DFT-LDA run on AgIr (space group P4/mmm) (remark: doubtful) finished: largest spin moment on one atom = 0.000 μB